Simulation summary

Within r2SCAN+rVV10, the reaction Si-N + H2 → Si-H + H-N of one molecule with one Si-N bond in a-SiBCN (8 at.% H, Si<sub>28</sub>B<sub>24</sub>N<sub>54</sub>C<sub>8</sub>H<sub>10</sub> supercell) (at one 1.74 Å bond picked as typical, with the attacked Si bonded to 4 N, and the leaving N to 1 B and 2 Si at angles of 116° and 121° to the bond, in the product) (remark: the glass is a bond-switching model; other bonds change too; the attacked bond doesn't fully break) is found to have a r(Si_attacked–N_leaving) of 1.99 Å, a r(Si_attacked–H_mol) for the molecule's attacking atom of 1.51 Å, a H(attacking)–H(transferred) distance of 3.26 Å and a distance between the leaving-group nitrogen and the transferring hydrogen of 1.06 Å.

Within r2SCAN+rVV10, the reaction Si-N + NH3 → Si-NH2 + H-N of one molecule with one Si-N bond in Si<sub>52</sub>N<sub>56</sub>H<sub>16</sub> supercell representing Si-rich amorphous SiN:H with 13 at% H (at one 1.83 Å bond picked for a low product, with the attacked Si bonded to 3 N and 1 Si, and the leaving N to 3 Si at angles of 114° and 125° to the bond, with the molecule beside it, before it reacts) (remark: the glass is a bond-switching model) is found to have a r(Si_attacked–N_leaving) of 1.95 Å, a distance between the attacked Si and the N of the molecule of 1.98 Å, a N(molecule)–H(transferred) distance of 1.03 Å and a distance between the leaving-group nitrogen and the transferring hydrogen of 3.03 Å.

Within r2SCAN+rVV10, the reaction Si-N + NH3 → Si-NH2 + H-N of one molecule with one Si-N bond in amorphous Hf2Si2O5N2 (at one 1.78 Å bond picked for a low transition state, with the attacked Si bonded to 2 O and 2 N, and the leaving N to 1 Si and 3 Hf at angles of 98°, 112° and 136° to the bond, with the molecule beside it, before it reacts) (remark: a learned potential made the glass; other bonds change too) is found to have a r(Si_attacked–N_leaving) of 1.77 Å, a distance between the attacked Si and the N of the molecule of 3.51 Å, a N(molecule)–H(transferred) distance of 1.02 Å and a distance between the leaving-group nitrogen and the transferring hydrogen of 3.48 Å.

The reaction Si-N + HF → Si-F + H-N of one molecule with one Si-N bond in a-SiN:H ([H] = 20 at.%, cell composition Si<sub>44</sub>N<sub>62</sub>H<sub>26</sub>) (in the product state for one representative 1.8 Å Si–N bond, attacked Si initially coordinated by 4 N, leaving N by 3 Si at 113° and 140° to that bond) was studied in r2SCAN+rVV10 (remark: the glass is a bond-switching model; the attacked bond doesn't fully break), where its r(Si_attacked–N_leaving) equals 2.01 Å, its distance between the attacked Si and the F of the molecule equals 1.69 Å, its F(molecule)–H(transferred) distance equals 3.25 Å and its distance between the leaving-group nitrogen and the transferring hydrogen equals 1.03 Å.

The reaction Si-N + HBr → Si-Br + H-N of one molecule with one Si-N bond in amorphous Si<sub>36</sub>N<sub>22</sub>C<sub>28</sub>H<sub>54</sub> (SiCN:H, [H] = 39 at.%) (at one 1.77 Å bond picked as typical, with the attacked Si bonded to 1 N and 3 C, and the leaving N to 3 Si at angles of 113° and 119° to the bond, in the product) was studied in r2SCAN+rVV10 (remark: the glass is a bond-switching model), where its r(Si_attacked–N_leaving) equals 3.28 Å, its distance between the attacked Si and the Br of the molecule equals 2.35 Å, its Br(molecule)–H(transferred) distance equals 2.24 Å and its distance between the leaving-group nitrogen and the transferring hydrogen equals 1.02 Å.

Within r2SCAN+rVV10, the reaction Si-N + HF → Si-F + H-N of one molecule with one Si-N bond in a-SiOCN (11 at.% H, Si<sub>40</sub>O<sub>40</sub>N<sub>18</sub>C<sub>10</sub>H<sub>14</sub> supercell) (at one 1.72 Å bond picked as typical, with the attacked Si bonded to 2 O and 2 N, and the leaving N to 3 Si at angles of 118° and 118° to the bond, in the product) (remark: the glass is a bond-switching model; the attacked bond doesn't fully break) is found to have a r(Si_attacked–N_leaving) of 1.90 Å, a distance between the attacked Si and the F of the molecule of 1.67 Å, a F(molecule)–H(transferred) distance of 2.63 Å and a distance between the leaving-group nitrogen and the transferring hydrogen of 1.04 Å.

The reaction Si-N + H2O → Si-OH + H-N of one molecule with one Si-N bond in amorphous Si4O5N2 (at one 1.73 Å bond picked as typical, with the attacked Si bonded to 2 O and 2 N, and the leaving N to 3 Si at angles of 131° and 131° to the bond, with the molecule beside it, before it reacts) was studied in r2SCAN+rVV10 (remark: a learned potential made the glass), where its r(Si_attacked–N_leaving) equals 1.73 Å, its distance between the attacked Si and the O of the molecule equals 5.84 Å, its O(molecule)–H(transferred) distance equals 0.97 Å and its distance between the leaving-group nitrogen and the transferring hydrogen equals 5.03 Å.

The reaction Si-N + H2S → Si-SH + H-N of one molecule with one Si-N bond in a-Si<sub>3</sub>N<sub>4</sub> (at one 1.65 Å bond picked for a low transition state and for a low product, with the attacked Si bonded to 4 N, and the leaving N to 3 Si at angles of 118° and 132° to the bond, in the product) was studied in r2SCAN+rVV10 (remark: a learned potential made the glass; the molecule splits at another bond first; the attacked bond doesn't fully break), where its r(Si_attacked–N_leaving) equals 1.77 Å, its distance between the attacked Si and the S of the molecule equals 2.14 Å, its S(molecule)–H(transferred) distance equals 2.41 Å and its distance between the leaving-group nitrogen and the transferring hydrogen equals 1.02 Å.

Within r2SCAN+rVV10, the reaction Si-N + HF → Si-F + H-N of one molecule with one Si-N bond in amorphous Si<sub>46</sub>N<sub>32</sub>C<sub>26</sub>H<sub>28</sub> (SiCN:H, [H] = 21 at.%) (at one 1.73 Å bond picked as typical, with the attacked Si bonded to 2 N and 2 C, and the leaving N to 3 Si at angles of 121° and 122° to the bond, with the molecule beside it, before it reacts) (remark: the glass is a bond-switching model) is found to have a r(Si_attacked–N_leaving) of 1.73 Å, a distance between the attacked Si and the F of the molecule of 4.72 Å, a F(molecule)–H(transferred) distance of 1.07 Å and a distance between the leaving-group nitrogen and the transferring hydrogen of 5.62 Å.

The reaction Si-N + H2O → Si-OH + H-N of one molecule with one Si-N bond in a-Si<sub>2</sub>N<sub>2</sub>O (transition structure for attack on a 1.88 Å bond picked for a low-energy TS, target Si 4-fold coordinated by N, leaving N 3-fold by Si at 89° and 156° to the bond) was studied in r2SCAN+rVV10 (remark: a learned potential made the glass; other bonds change too), where its r(Si_attacked–N_leaving) equals 2.35 Å, its distance between the attacked Si and the O of the molecule equals 1.70 Å, its O(molecule)–H(transferred) distance equals 0.97 Å and its distance between the leaving-group nitrogen and the transferring hydrogen equals 2.15 Å.